1. PdGa<sub>4</sub>Al [I4/mcm], indium at the palladium position (In<sub>Pd</sub>), substituted fraction x = 1/4: DFT (PBEsol) (remark: doubtful) electronic DOS in a window of about ±0.4 eV centered on the Fermi energy 0.294 states/eV per atom
2. Al<sub>7</sub>P<sub>4</sub>Sb<sub>3</sub> [R3], neutral missing aluminum atom (V<sub>Al</sub>) (site 1 of 3), 42-atom supercell, referenced to the pure elements: LAK (remark: doubtful: it includes the strain energy of another functional's geometry) defect formation enthalpy ΔH<sub>f</sub> 4.92 eV
3. Sr<sub>4</sub>SeSI<sub>4</sub> [C2/m]: PET-OMAD-S+D3(BJ) (machine-learned potential) bulk modulus 24 GPa
4. Au<sub>12</sub>AgIn<sub>3</sub> [Amm2], neutral missing indium atom (V<sub>In</sub>) (site 2 of 2), 32-atom supercell: DFT (r2SCAN) electronic DOS in a window of about ±0.4 eV centered on the Fermi energy 0.301 states/eV per atom